Computed values

| compound | symmetry | case | functional | result |
|---|---|---|---|---|
| CaCu<sub>2</sub>S<sub>2</sub> | P-3m1, #164 | O at the S position (OS), 1-in-18 replacement | r²SCAN | calculated largest eigenvalue gap in the neighborhood of the Fermi level 1.562 eV; calculated energy gap between occupied and unoccupied states 1.562 eV |
| Al<sub>2</sub>In<sub>3</sub>LiS<sub>4</sub>Se<sub>4</sub> | P-4, #81 | - | r²SCAN | calculated band gap E<sub>g</sub> 1.93 eV |